Measurements on ZnS (F-43m) find a band gap of 3.8 eV (zincblende, direct). PBE0@PBE gives zinc-blende ZnS a calculated smallest valence-to-conduction band gap at the same k-point of 4.150 eV.

DFT-PBEsol predicts that MgZnO2 (space group P-6m2) (under uniaxial strain of +1% in the [1-100] direction) has a strain averaged over the two transverse directions of -0.396 %.

DFT (LDA) gives WB (space group P-6m2) an average DOS within approximately ±0.2 eV of the Fermi level of 0.835 states/eV per atom and a Fermi velocity averaged over the Fermi surface of 4.372 10⁵ m/s.

PET-OMAD-S (machine-learned potential) gives Al3P2Sb (space group P3m1) a C44 of 30.79 GPa, a Poisson's ratio (Hill) of 0.295, a Vickers hardness (empirical model) of 4.942 GPa, an aggregate compressional wave velocity V_P of 5.949 km s⁻¹, a polycrystalline transverse sound velocity of 3.207 km s⁻¹ and a Debye temperature from elastic constants of 374.7 K.